* InGaZnO4 with an amorphous structure, O atom (bonded to 2 In, 1 Ga and 1 Zn; 3.82 Å from the defect) at interstitial H (charge -1; as a hydroxyl; nearest metals Ga at 2.5 Å, In at 2.6 Å, Zn at 2.8 Å, Zn at 2.9 Å and In at 3.1 Å): r²SCAN (remark: such values missed their lab check; a learned potential made the glass; it may ionize in a larger cell; metals trap two of the electrons, and in HSE06 such forms are almost never as stable as charge +1) quadrupole coupling C_Q of ¹⁷O -2.72 MHz, field-gradient asymmetry η 0.37